DFT results

According to PBEsol+U, Eu1 Ge4 In2 Ir4 (#121) (remark: signs depend on the cell's orientation) has a piezoelectric coefficient d14 of 3.5 pC/N and a piezoelectric coefficient d36 of -0.2 pC/N.
At the r2SCAN+rVV10 and HSE06 level, Ag1 P2 Se6 V1 (#1) (remark: signs depend on the cell's orientation) shows a piezoelectric coefficient d21 of -2.8 pC/N, a piezoelectric coefficient d22 of 2.2 pC/N, a piezoelectric coefficient d23 of 0.8 pC/N, a piezoelectric coefficient d24 of 1.2 pC/N, a piezoelectric coefficient d25 of -1.9 pC/N and a piezoelectric coefficient d26 of 0.0 pC/N.
At the r2SCAN+U and HSE06 level, Ge2 Mn1 O7 Sr2 (#113) (remark: signs depend on the cell's orientation) shows a piezoelectric coefficient d14 of 0.9 pC/N and a piezoelectric coefficient d36 of -1.9 pC/N.
According to r2SCAN meta-GGA, Ge1 O4 Sr2 (#33) (remark: signs depend on the cell's orientation) has a piezoelectric coefficient d15 of -5.6 pC/N, a piezoelectric coefficient d24 of 2.2 pC/N, a piezoelectric coefficient d31 of 0.1 pC/N, a piezoelectric coefficient d32 of 0.2 pC/N and a piezoelectric coefficient d33 of -0.7 pC/N.
At the r2SCAN+rVV10 and r2SCAN level, Ge2 S1 Se1 (#26) (remark: signs depend on the cell's orientation) shows a piezoelectric coefficient d15 of -2.4 pC/N, a piezoelectric coefficient d24 of -0.6 pC/N, a piezoelectric coefficient d31 of 2.2 pC/N, a piezoelectric coefficient d32 of 0.1 pC/N and a piezoelectric coefficient d33 of -11.9 pC/N.
According to r2SCAN+rVV10 and r2SCAN, Ag2 S2 Se2 Sn1 Sr1 (#5) (remark: signs depend on the cell's orientation) has a piezoelectric coefficient d34 of 1.1 pC/N and a piezoelectric coefficient d36 of -8.0 pC/N.
At the r2SCAN+rVV10 and r2SCAN level, Al2 Mg1 Se4 (#121) (remark: signs depend on the cell's orientation) shows a piezoelectric coefficient d14 of -6.9 pC/N and a piezoelectric coefficient d36 of -3.9 pC/N.
At the r2SCAN+rVV10 and r2SCAN level, P2 Se6 Sn2 (#7) (remark: signs depend on the cell's orientation) shows a piezoelectric coefficient d11 of -6.0 pC/N, a piezoelectric coefficient d12 of -12.5 pC/N, a piezoelectric coefficient d13 of -7.5 pC/N, a piezoelectric coefficient d15 of 34.1 pC/N, a piezoelectric coefficient d24 of 18.5 pC/N and a piezoelectric coefficient d26 of -12.8 pC/N.
At the r2SCAN meta-GGA level, Ga1 In1 S3 Se1 Zn1 (#1) (remark: signs depend on the cell's orientation) shows a piezoelectric coefficient d11 of 0.6 pC/N, a piezoelectric coefficient d12 of -0.3 pC/N, a piezoelectric coefficient d13 of 0.1 pC/N, a piezoelectric coefficient d14 of -4.4 pC/N, a piezoelectric coefficient d15 of 1.8 pC/N and a piezoelectric coefficient d16 of -0.1 pC/N.
At the r2SCAN+rVV10 and r2SCAN level, MgGaAlTe3Se (P1) (remark: signs depend on the cell's orientation) shows a piezoelectric coefficient d11 of -0.2 pC/N, a piezoelectric coefficient d12 of -0.2 pC/N, a piezoelectric coefficient d13 of 0.6 pC/N, a piezoelectric coefficient d14 of 3.1 pC/N, a piezoelectric coefficient d15 of 0.1 pC/N and a piezoelectric coefficient d16 of -0.3 pC/N.
At the r2SCAN meta-GGA level, As4 Mg1 Si2 Zn1 (#82) (remark: signs depend on the cell's orientation) shows a piezoelectric coefficient d14 of 0.7 pC/N, a piezoelectric coefficient d15 of 0.9 pC/N, a piezoelectric coefficient d31 of 0.7 pC/N and a piezoelectric coefficient d36 of -0.6 pC/N.
According to r2SCAN+U and HSE06, Ba3CaMo2O9 (C2) (remark: signs depend on the cell's orientation) has a piezoelectric coefficient d34 of -8.4 pC/N and a piezoelectric coefficient d36 of -1.0 pC/N.
At the r2SCAN meta-GGA level, As1 Be1 P1 Sn1 (#9) (remark: signs depend on the cell's orientation) shows a piezoelectric coefficient d11 of -0.3 pC/N, a piezoelectric coefficient d12 of -0.2 pC/N, a piezoelectric coefficient d13 of -0.2 pC/N, a piezoelectric coefficient d15 of -1.1 pC/N, a piezoelectric coefficient d24 of 1.0 pC/N and a piezoelectric coefficient d26 of 0.2 pC/N.
According to r2SCAN+rVV10 and r2SCAN, As1 Ga1 Se1 Si1 (#156) (remark: signs depend on the cell's orientation) has a piezoelectric coefficient d15 of 4.3 pC/N, a piezoelectric coefficient d22 of 0.0 pC/N, a piezoelectric coefficient d31 of 0.5 pC/N and a piezoelectric coefficient d33 of -0.7 pC/N.
According to r2SCAN and HSE06, Ba1 Cu1 F1 O4 P1 (#19) (remark: signs depend on the cell's orientation) has a piezoelectric coefficient d14 of 1.2 pC/N, a piezoelectric coefficient d25 of 3.4 pC/N and a piezoelectric coefficient d36 of -3.0 pC/N.
According to r2SCAN meta-GGA, YAlCO (P63mc) (remark: signs depend on the cell's orientation) has a piezoelectric coefficient d15 of -1.6 pC/N, a piezoelectric coefficient d31 of -3.9 pC/N and a piezoelectric coefficient d33 of 9.8 pC/N.
According to r2SCAN meta-GGA, SrGe4O9 (P321) (remark: signs depend on the cell's orientation) has a piezoelectric coefficient d11 of 0.0 pC/N and a piezoelectric coefficient d14 of -2.1 pC/N.
At the r2SCAN+rVV10 and r2SCAN level, BaSrZnP2 (Cmc21) (remark: signs depend on the cell's orientation) shows a piezoelectric coefficient d15 of 3.7 pC/N, a piezoelectric coefficient d24 of 18.0 pC/N, a piezoelectric coefficient d31 of 4.7 pC/N, a piezoelectric coefficient d32 of 28.7 pC/N and a piezoelectric coefficient d33 of -45.9 pC/N.
At the r2SCAN meta-GGA level, KH₄C₂PO₆ (#4) (remark: signs depend on the cell's orientation) shows a piezoelectric coefficient d34 of 8.2 pC/N and a piezoelectric coefficient d36 of -1.8 pC/N.
According to r2SCAN+U and HSE06, O4 Sn1 V1 (#109) (remark: signs depend on the cell's orientation) has a piezoelectric coefficient d15 of 20.4 pC/N, a piezoelectric coefficient d31 of 1.2 pC/N and a piezoelectric coefficient d33 of -3.6 pC/N.
According to r2SCAN+rVV10 and r2SCAN, In2 Se2 Te2 Zn1 (#1) (remark: signs depend on the cell's orientation) has a piezoelectric coefficient d21 of -0.8 pC/N, a piezoelectric coefficient d22 of 0.7 pC/N, a piezoelectric coefficient d23 of 0.1 pC/N, a piezoelectric coefficient d24 of 2.1 pC/N, a piezoelectric coefficient d25 of 5.7 pC/N and a piezoelectric coefficient d26 of -0.8 pC/N.
At the r2SCAN+rVV10 and r2SCAN level, MgAl2Te4 (I-42m) (remark: signs depend on the cell's orientation) shows a piezoelectric coefficient d14 of -5.3 pC/N and a piezoelectric coefficient d36 of -3.9 pC/N.
According to r2SCAN meta-GGA, F7 Si1 Y1 (#4) (remark: signs depend on the cell's orientation) has a piezoelectric coefficient d34 of 0.2 pC/N and a piezoelectric coefficient d36 of -0.1 pC/N.
According to r2SCAN+U and HSE06, In2 Ni1 O6 Sn1 (#146) (remark: signs depend on the cell's orientation) has a piezoelectric coefficient d11 of 0.0 pC/N, a piezoelectric coefficient d14 of 1.8 pC/N, a piezoelectric coefficient d15 of 0.6 pC/N, a piezoelectric coefficient d22 of 0.8 pC/N, a piezoelectric coefficient d31 of 0.7 pC/N and a piezoelectric coefficient d33 of -4.4 pC/N.